Formula  Symmetry  Case  Theory  Near-Fermi-level density of states (DOS, window half-width ≈ 0.4 eV) [states/eV per atom]
Pt5AlP  P4/mmm  neutral aluminum on the phosphorus site (Al_{P}), 28-atom cell  GGA-PBEsol  0.267
ordered Mg0.5Hg0.5B2C2  P2/m  neutral carbon vacancy (V_{C}) (site 1 of 2), 40-atom cell  GGA-PBE  0.158